{"compound": "gallium zinc oxide (amorphous, 1 Ga per 2 Zn)", "system": "nearest metal to an H on metal at an O vacancy holding one H (charge -1; with two electrons trapped on metals)", "method": "HSE06 on r²SCAN geometries", "remark": "such values missed their lab check; a learned potential made the glass; some sites may ionize in a larger cell; some sites include a lasting rearrangement of the glass; most sites are probably less stable than at charge +1", "size of the quadrupole coupling C_Q of ⁶⁷Zn (mean over 13 sites where that is Zn) [MHz]": 25.9, "size of the quadrupole coupling C_Q of ⁶⁷Zn (lowest of 13 sites where that is Zn) [MHz]": 7.3, "size of the quadrupole coupling C_Q of ⁶⁷Zn (highest of 13 sites where that is Zn) [MHz]": 56.6, "scatter (1σ) of the size of the quadrupole coupling C_Q of ⁶⁷Zn (over 13 sites where that is Zn) [MHz]": 13.2, "size of the quadrupole coupling C_Q of ⁷¹Ga (mean over 10 sites where that is Ga) [MHz]": 22.4, "size of the quadrupole coupling C_Q of ⁷¹Ga (lowest of 10 sites where that is Ga) [MHz]": 12.4}
{"compound": "amorphous In-Ga-Zn-O (In:Ga:Zn = 3:2:1)", "system": "nearest metal to an H on metal at an O vacancy holding one H (charge -1; with two electrons trapped on metals)", "method": "HSE06 on r²SCAN geometries", "remark": "such values missed their lab check; a learned potential made the glass; most sites may ionize in a larger cell; some sites include a lasting rearrangement of the glass; most sites are probably less stable than at charge +1", "size of the quadrupole coupling C_Q of ⁶⁷Zn (mean over 4 sites where that is Zn) [MHz]": 17.3, "size of the quadrupole coupling C_Q of ⁶⁷Zn (lowest of 4 sites where that is Zn) [MHz]": 7.7, "size of the quadrupole coupling C_Q of ⁶⁷Zn (highest of 4 sites where that is Zn) [MHz]": 30.1, "scatter (1σ) of the size of the quadrupole coupling C_Q of ⁶⁷Zn (over 4 sites where that is Zn) [MHz]": 9.5, "size of the quadrupole coupling C_Q of ⁷¹Ga (mean over 15 sites where that is Ga) [MHz]": 22.3, "size of the quadrupole coupling C_Q of ⁷¹Ga (lowest of 15 sites where that is Ga) [MHz]": 10.6}